Calculated properties

trigonal ScHf3N4Te2 (P-3m1)
functional: DFT-PBEsol
shear modulus: 62 GPa
Young's modulus: 160 GPa

tetragonal Sr4BeSb2Te2 (P42/mmc)
functional: r2SCAN+rVV10
shear modulus: 24 GPa
Young's modulus: 59 GPa

tetragonal YCoC2 (P41)
functional: DFT-r2SCAN
shear modulus: 96 GPa
Young's modulus: 245 GPa

orthorhombic GaAl3O6 (Pna21)
functional: DFT-r2SCAN
shear modulus: 106 GPa
Young's modulus: 274 GPa

cubic Ag3Al2V3O12 (Ia-3d)
functional: r2SCAN+rVV10
shear modulus: 49 GPa
Young's modulus: 131 GPa

Tl4Cu5Sc9S18 (P31m)
functional: r2SCAN+rVV10
shear modulus: 24 GPa
Young's modulus: 60 GPa

rhombohedral Pt3Au (R-3m)
functional: DFT-r2SCAN
shear modulus: 49 GPa
Young's modulus: 137 GPa

monoclinic Be2GeSiN4 (Pc)
functional: DFT-r2SCAN
shear modulus: 169 GPa
Young's modulus: 403 GPa

cubic La7BiO12 (Pa-3)
functional: r2SCAN+rVV10
shear modulus: 41 GPa
Young's modulus: 110 GPa

hexagonal GaHf2GeTe2 (P63/mmc)
functional: r2SCAN+rVV10
shear modulus: 40 GPa
Young's modulus: 99 GPa

Ac4FeAl3O12 (Im-3m)
functional: DFT-r2SCAN
shear modulus: 125 GPa
Young's modulus: 309 GPa

BaRuSn (P4/nmm)
functional: r2SCAN+rVV10
shear modulus: 22 GPa
Young's modulus: 56 GPa

orthorhombic Li2MnFeO4 (Imma)
functional: r2SCAN+U
shear modulus: 77 GPa
Young's modulus: 193 GPa

orthorhombic LiWMoAl2B2 (Cmcm)
functional: DFT-r2SCAN
shear modulus: 118 GPa
Young's modulus: 283 GPa

orthorhombic RhTlInPb (C2221)
functional: DFT-r2SCAN
shear modulus: 24 GPa
Young's modulus: 63 GPa

pyrochlore erbium stannate
functional: DFT-r2SCAN
shear modulus: 106 GPa
Young's modulus: 269 GPa